DFT results

Q: What does r2SCAN (VASP, relaxed, arrangements: 3, test path: True) give for the Si⁰–Si²⁺–O diffusion pathway for antimony at the interface between (110) silicon and SiO2 (model A, entry 66: Si–Si = 2.34 Å, Si–O–Si = 151°)?
A: The migration barrier is 1.02 eV.

Task: estimate the r2SCAN (VASP, relaxed, force limit: 0.015, spin orbit: False) result for the interfacial Ge hop via Si³⁺-O-Si⁴⁺ ((001) Si/SiO2, model A, crossing site 1, θ(Si-O-Si) = 118°).
Answer: migration barrier 0.44 eV

Task: estimate the HSE06 (VASP, on relaxed structures) result for the S jump across Si(II)-O-Si(IV) bridge no. 27 (bond angle 161°) in model A of the SiO2/Si(001) interface.
Answer: migration barrier 1.51 eV

Q: What does r2SCAN (CP2K, on a learned potential's structure) give for F migration along O-Si⁴⁺-O in a-SiO2 (charge state -1, model E, site 33, Si-O-Si angles 121° and 164°)?
A: The migration barrier is 2.41 eV.